Computed values

Crystal  Space group  System  Functional  Result
BiGaAlAs$_3$  C222$_1$  -  GGA-PBEsol  density of electronic states g(E) within roughly 0.4 eV on either side of the Fermi level 0.228 states/eV per atom
Lu$_2$AlSn$_3$O$_6$  C2/m  -  HSE  density of electronic states g(E) within roughly 0.4 eV on either side of the Fermi level 0.107 states/eV per atom
Hf$_2$ZrTi$_3$N$_6$  C2/m  -  DFT-LDA  density of electronic states g(E) within roughly 0.4 eV on either side of the Fermi level 0.393 states/eV per atom
Lu$_{10}$CuAu  I4/mmm  -  vdW-DF-C09  density of electronic states g(E) within roughly 0.4 eV on either side of the Fermi level 1.287 states/eV per atom
HfAg  P4/nmm  -  v2-sregTM  density of electronic states g(E) within roughly 0.4 eV on either side of the Fermi level 0.512 states/eV per atom
L12 VNi$_3$  -  -  DFT-LDA  density of electronic states g(E) within roughly 0.4 eV on either side of the Fermi level 1.252 states/eV per atom; spin polarization ratio near the Fermi energy 46.46 %; highest spin magnetic moment among all atomic sites 0.834 Bohr magnetons
Ca2Ge4AsP3  Pm  -  rVV10  density of electronic states g(E) within roughly 0.4 eV on either side of the Fermi level 0.094 states/eV per atom; Hill shear modulus 34.41 GPa; isotropic Young's modulus in the Voigt–Reuss–Hill (VRH) scheme 83.00 GPa; maximum zone-centre phonon frequency ω$_{max}$ of the modelled cell 293.0 cm^-1; ΔE$_{mix}$ vs. R$\bar{3}$m CaGe$_2$P$_2$ and R$\bar{3}$m CaGe$_2$As$_2$ 3.444 meV atom⁻¹; Poisson's ratio (Hill) 0.206
Cu$_2$Co$_2$PtMn  P4/mmm  -  r²SCAN  density of electronic states g(E) within roughly 0.4 eV on either side of the Fermi level 0.630 states/eV per atom; spin polarization ratio near the Fermi energy -55.44 %; maximum zone-centre phonon frequency ω$_{max}$ of the modelled cell 296.6 cm^-1; highest spin magnetic moment among all atomic sites 3.834 Bohr magnetons
ordered Sr$_{0.5}$Ca$_{0.5}$Sb$_2$  P$\bar{1}$  (001) plane strained biaxially by +1%, remaining dimensions unchanged  r²SCAN  density of electronic states g(E) within roughly 0.4 eV on either side of the Fermi level 0.254 states/eV per atom; strain-induced change in total energy 1.768 meV atom⁻¹; average of the two in-plane principal stresses (tension taken as positive) 0.902 GPa
MgYAgAu  I4/mmm  -  optB88-vdW  density of electronic states g(E) within roughly 0.4 eV on either side of the Fermi level 0.577 states/eV per atom
Ti$_2$VC$_2$Si  P$\bar{6}$m2  -  GGA-PBEsol  density of electronic states g(E) within roughly 0.4 eV on either side of the Fermi level 0.419 states/eV per atom; Hill shear modulus 140.8 GPa; isotropic Young's modulus in the Voigt–Reuss–Hill (VRH) scheme 345.9 GPa; elastic modulus C$_{11}$ 365.3 GPa; elastic modulus C$_{12}$ 117.5 GPa; elastic modulus C$_{13}$ 143.8 GPa
TaVNb$_2$W$_2$C$_6$  Amm2  -  BEEF-vdW  density of electronic states g(E) within roughly 0.4 eV on either side of the Fermi level 0.493 states/eV per atom
Ti$_2$PS$_2$  C2/m  -  BEEF-vdW  density of electronic states g(E) within roughly 0.4 eV on either side of the Fermi level 0.466 states/eV per atom
ordered Zr$_{0.75}$Ti$_{0.25}$Se$_{0.5}$Te$_{1.5}$  P2/m  (001) plane strained biaxially by +2%, remaining dimensions unchanged  rVV10  density of electronic states g(E) within roughly 0.4 eV on either side of the Fermi level 0.400 states/eV per atom; strain-induced change in total energy 5.387 meV atom⁻¹; average of the two in-plane principal stresses (tension taken as positive) 1.408 GPa
Ca2ZnRu2  C2/m  -  HSE  density of electronic states g(E) within roughly 0.4 eV on either side of the Fermi level 0.283 states/eV per atom
TiW$_2$N$_3$  P6$_3$mc  lattice parameters set to TiNb$_2$N$_3$ values  GGA-PBEsol  density of electronic states g(E) within roughly 0.4 eV on either side of the Fermi level 0.505 states/eV per atom
ordered Ti$_2$Mo$_{0.5}$W$_{0.5}$Al$_3$  C2/m  under uniaxial strain of +1.6% in the [010] direction, other dimensions fixed  SCAN+rVV10  density of electronic states g(E) within roughly 0.4 eV on either side of the Fermi level 0.581 states/eV per atom
Mo$_3$ZrSe$_8$  P$\bar{3}$m1  -  r2SCAN+rVV10  density of electronic states g(E) within roughly 0.4 eV on either side of the Fermi level 0.553 states/eV per atom
Cr$_2$PdNi$_3$P$_3$  Amm2  -  HSEsol  density of electronic states g(E) within roughly 0.4 eV on either side of the Fermi level 0.241 states/eV per atom; spin polarization ratio near the Fermi energy -34.68 %; highest spin magnetic moment among all atomic sites 3.088 Bohr magnetons; ΔE$_{mix}$ vs. P$\bar{6}$2m PdNiP and P$\bar{6}$2m CrNiP 15.39 meV atom⁻¹
ordered Ag$_2$Si$_{0.5}$Ge$_{0.5}$Se$_{0.5}$S$_{2.5}$  Cm  -  vdW-DF3-opt1  density of electronic states g(E) within roughly 0.4 eV on either side of the Fermi level 0.101 states/eV per atom
Sr3Fe2PbO9  P-3m1  -  r2SCAN+rVV10  density of electronic states g(E) within roughly 0.4 eV on either side of the Fermi level 0.089 states/eV per atom; spin polarization ratio near the Fermi energy 86.87 %; highest spin magnetic moment among all atomic sites 3.333 Bohr magnetons
In$_5$N$_2$PAs$_2$  Imm2  -  DFT-LDA  density of electronic states g(E) within roughly 0.4 eV on either side of the Fermi level 0.058 states/eV per atom
La3YSc4Sb4  I4mm  -  rev-vdW-DF2  density of electronic states g(E) within roughly 0.4 eV on either side of the Fermi level 1.187 states/eV per atom
Ru$_3$InSiGe  I4/mmm  -  rev-vdW-DF2  density of electronic states g(E) within roughly 0.4 eV on either side of the Fermi level 0.482 states/eV per atom